Calculated properties

r²SCAN+rVV10 gives the 121Sb nuclear gamma resonance (NGR) spectrum of Y8PtSb3Te4 (R-3m, rhombohedral) a Sb Mössbauer isomer shift with respect to InSb of 1.59 mm/s, a Sb quadrupole coupling constant of -0.79 mm/s, an electric field gradient Vzz at Sb of 1.81 ×10²¹ V/m² and an EFG asymmetry parameter η at the Sb site of 0.26.